formula & space group & functional & result \\
\hline
La6Au5Sn & Cmmm & DFT-r2SCAN & electrons per atom (filled shells, La 5d) 2.2; band centre from the Fermi level (filled shells, La 5d) -2.41 eV; electrons per atom (filled shells, La 4f) 0.2; band centre from the Fermi level (filled shells, La 4f) -1.94 eV; electrons per atom (filled shells, Au 5d) 9.6; band centre from the Fermi level (filled shells, Au 5d) -4.86 eV \\
Lu$_{2}$CoGe$_{2}$ & C2/m & DFT-r2SCAN & electrons per atom (filled shells, Lu 5d) 2.2; band centre from the Fermi level (filled shells, Lu 5d) -2.82 eV; electrons per atom (filled shells, Lu 4f) 14; band centre from the Fermi level (filled shells, Lu 4f) -4.86 eV; electrons per atom (filled shells, Co 3d) 8.0; band centre from the Fermi level (filled shells, Co 3d) -1.57 eV \\
KBeScSe$_{3}$ & Cmcm & DFT-r2SCAN & electrons per atom (filled shells, K 3p) 6.0; band centre from the valence band top (filled shells, K 3p) -13.64 eV; electrons per atom (filled shells, Sc 3d) 1.6; electrons per atom (filled shells, Se 4p) 4.7; band centre from the valence band top (filled shells, Se 4p) -2.19 eV \\
La$_{3}$Rh$_{6}$Ge$_{5}$ & Pmmn & DFT-r2SCAN & electrons per atom (filled shells, Ge 4s) 1.4; band centre from the Fermi level (filled shells, Ge 4s) -9.13 eV; electrons per atom (filled shells, Ge 4p) 2.7; band centre from the Fermi level (filled shells, Ge 4p) -3.36 eV \\
Rb$_{6}$I$_{3}$Br$_{2}$Cl & C2/m & r2SCAN+rVV10 & electrons per atom (filled shells, Cl 3p) 5.8; band centre from the valence band top (filled shells, Cl 3p) -1.43 eV \\
K$_{2}$CaP$_{2}$O$_{7}$ & P2$_{1}$/c & DFT-r2SCAN & electrons per atom (filled shells, K 3p) 6.0; band centre from the valence band top (filled shells, K 3p) -11.41 eV; electrons per atom (filled shells, P 3p) 1.1; band centre from the valence band top (filled shells, P 3p) -4.77 eV; electrons per atom (filled shells, O 2p) 5.1; band centre from the valence band top (filled shells, O 2p) -2.44 eV \\
C$_{4}$H$_{8}$AgBF$_{4}$S$_{2}$ & P-1 & r2SCAN+rVV10 & electrons per atom (filled shells, Ag 4d) 9.8; band centre from the valence band top (filled shells, Ag 4d) -3.00 eV; electrons per atom (filled shells, B 2p) 0.8; band centre from the valence band top (filled shells, B 2p) -7.16 eV; electrons per atom (filled shells, C 2p) 3.1; band centre from the valence band top (filled shells, C 2p) -5.66 eV \\
Ti$_{6}$MoPd & I4/mmm & DFT-r2SCAN & electrons per atom (filled shells, Ti 3d) 2.9; band centre from the Fermi level (filled shells, Ti 3d) -1.23 eV; electrons per atom (filled shells, Mo 4d) 5.7; band centre from the Fermi level (filled shells, Mo 4d) -1.63 eV; electrons per atom (filled shells, Pd 4d) 9.1; band centre from the Fermi level (filled shells, Pd 4d) -4.24 eV \\
Zn2As2O7 & C2/c & DFT-r2SCAN & electrons per atom (filled shells, Zn 3d) 9.9; band centre from the valence band top (filled shells, Zn 3d) -4.04 eV; electrons per atom (filled shells, As 4s) 0.5; band centre from the valence band top (filled shells, As 4s) -9.29 eV; electrons per atom (filled shells, As 4p) 1.2; band centre from the valence band top (filled shells, As 4p) -5.25 eV \\
Hf$_{3}$Ni & Pm-3n & DFT-r2SCAN & electrons per atom (filled shells, Hf 5d) 3.1; band centre from the Fermi level (filled shells, Hf 5d) -1.56 eV; electrons per atom (filled shells, Ni 3d) 8.7; band centre from the Fermi level (filled shells, Ni 3d) -1.81 eV \\
Au$_{3}$Sn$_{2}$Bi$_{2}$ & C2/m & r2SCAN+rVV10 & electrons per atom (filled shells, Au 5d) 9.6; band centre from the Fermi level (filled shells, Au 5d) -5.15 eV; electrons per atom (filled shells, Sn 5s) 1.6; band centre from the Fermi level (filled shells, Sn 5s) -7.45 eV; electrons per atom (filled shells, Sn 5p) 2.6; band centre from the Fermi level (filled shells, Sn 5p) -3.38 eV \\
C6H9N2O5P & Cc & r2SCAN+rVV10 & electrons per atom (filled shells, O 2p) 5.0; band centre from the valence band top (filled shells, O 2p) -2.60 eV; electrons per atom (filled shells, N 2p) 3.8; band centre from the valence band top (filled shells, N 2p) -5.45 eV \\
Hf$_{3}$MnIr$_{2}$ & Cmmm & DFT-r2SCAN & electrons per atom (filled shells, Hf 5d) 3.0; band centre from the Fermi level (filled shells, Hf 5d) -3.34 eV; electrons per atom (filled shells, Mn 3d) 6.0; band centre from the Fermi level (filled shells, Mn 3d) -1.62 eV; electrons per atom (filled shells, Ir 5d) 7.9; band centre from the Fermi level (filled shells, Ir 5d) -3.88 eV \\
Ba4SrBi3O12 & Im-3m & DFT-r2SCAN & electrons per atom (filled shells, Ba 5p) 5.9; band centre from the Fermi level (filled shells, Ba 5p) -13.09 eV; electrons per atom (filled shells, Bi 6s) 1.1; band centre from the Fermi level (filled shells, Bi 6s) -10.13 eV; electrons per atom (filled shells, Bi 6p) 1.1; band centre from the Fermi level (filled shells, Bi 6p) -5.55 eV \\
YFe$_{2}$B$_{2}$C & I4/mmm & DFT-r2SCAN & electrons per atom (filled shells, Y 4d) 1.9; band centre from the Fermi level (filled shells, Y 4d) -3.50 eV; electrons per atom (filled shells, Fe 3d) 6.7; band centre from the Fermi level (filled shells, Fe 3d) -2.34 eV; electrons per atom (filled shells, B 2p) 2.6; band centre from the Fermi level (filled shells, B 2p) -4.08 eV \\
La$_{5}$Sn$_{13}$ & Immm & DFT-r2SCAN & electrons per atom (filled shells, Sn 5p) 2.5; band centre from the Fermi level (filled shells, Sn 5p) -2.26 eV \\
AlSn$_{4}$S$_{6}$ & Cc & r2SCAN+rVV10 & electrons per atom (filled shells, Al 3p) 1.6; electrons per atom (filled shells, Sn 5s) 1.7; band centre from the Fermi level (filled shells, Sn 5s) -6.10 eV; electrons per atom (filled shells, Sn 5p) 1.7; electrons per atom (filled shells, S 3p) 4.6; band centre from the Fermi level (filled shells, S 3p) -3.44 eV \\
ScPd$_{2}$Si & Cmcm & DFT-r2SCAN & electrons per atom (filled shells, Sc 3d) 1.8; band centre from the Fermi level (filled shells, Sc 3d) -2.25 eV; electrons per atom (filled shells, Pd 4d) 9.2; band centre from the Fermi level (filled shells, Pd 4d) -3.86 eV; electrons per atom (filled shells, Si 3p) 3.0; band centre from the Fermi level (filled shells, Si 3p) -4.03 eV \\
Y$_{2}$NiIrIn$_{4}$ & Amm2 & DFT-r2SCAN & electrons per atom (filled shells, Y 4d) 2.0; band centre from the Fermi level (filled shells, Y 4d) -2.36 eV; electrons per atom (filled shells, Ni 3d) 8.9; band centre from the Fermi level (filled shells, Ni 3d) -1.67 eV; electrons per atom (filled shells, Ir 5d) 8.1; band centre from the Fermi level (filled shells, Ir 5d) -2.43 eV \\
Nb$_{5}$Pt$_{4}$Cu & P4/mmm & DFT-r2SCAN & electrons per atom (filled shells, Nb 4d) 4.3; band centre from the Fermi level (filled shells, Nb 4d) -2.46 eV; electrons per atom (filled shells, Pt 5d) 8.8; band centre from the Fermi level (filled shells, Pt 5d) -4.18 eV; electrons per atom (filled shells, Cu 3d) 9.6; band centre from the Fermi level (filled shells, Cu 3d) -3.45 eV \\
C5H9LuN2O8 & C2221 & r2SCAN+rVV10 & electrons per atom (filled shells, N 2p) 4.1; band centre from the valence band top (filled shells, N 2p) -5.22 eV; electrons per atom (filled shells, H 1s) 0.7; band centre from the valence band top (filled shells, H 1s) -5.97 eV; electrons per atom (filled shells, Lu 5d) 1.2; band centre from the valence band top (filled shells, Lu 5d) -4.08 eV \\
Ti$_{6}$Sn$_{2}$O & I4/mmm & DFT-r2SCAN & electrons per atom (filled shells, Ti 3d) 2.9; band centre from the Fermi level (filled shells, Ti 3d) -1.52 eV; electrons per atom (filled shells, Sn 5s) 1.4; band centre from the Fermi level (filled shells, Sn 5s) -8.57 eV; electrons per atom (filled shells, Sn 5p) 3.3; band centre from the Fermi level (filled shells, Sn 5p) -3.34 eV \\
Hf$_{5}$CrRu$_{4}$ & Pmma & DFT-r2SCAN & electrons per atom (filled shells, Hf 5d) 2.9; band centre from the Fermi level (filled shells, Hf 5d) -2.80 eV; electrons per atom (filled shells, Cr 3d) 5.1; band centre from the Fermi level (filled shells, Cr 3d) -1.83 eV; electrons per atom (filled shells, Ru 4d) 7.4; band centre from the Fermi level (filled shells, Ru 4d) -2.82 eV \\
Y$_{5}$Co$_{2}$Te$_{2}$ & Cmcm & r2SCAN+rVV10 & electrons per atom (filled shells, Y 4d) 2.1; band centre from the Fermi level (filled shells, Y 4d) -2.03 eV; electrons per atom (filled shells, Co 3d) 7.8; band centre from the Fermi level (filled shells, Co 3d) -2.27 eV; electrons per atom (filled shells, Te 5s) 1.7; band centre from the Fermi level (filled shells, Te 5s) -12.47 eV \\